TiSi2 (Fddd), Mg replacing Ti at a stacking fault with (001) fault plane, 1/4[110] shift, indexed in the cell with c > a > b; RPBE on r2SCAN geometries (remark: not checked against measurements); E_seg at the site nearest the fault plane, negative for binding: -0.152 eV
gaseous Ru(dmae)⁻, quintet, anion of: (2-dimethylaminoethoxo)ruthenium; ωB97X-D3(BJ); Ru–O distance: 2.123 Å; Ru–N distance: 2.427 Å; θ(N–Ru–O): 77 °